Computed values

Zn3MnTe4 (R3m, #160), spins up-up-down by LDA+U -> total magnetic moment per atom 0.21 μB per atom
Fe4CoNi15 (P4/mmm), -3% uniaxial strain along [110], other dimensions held by HSE06 -> total magnetic moment per atom 1.38 μB per atom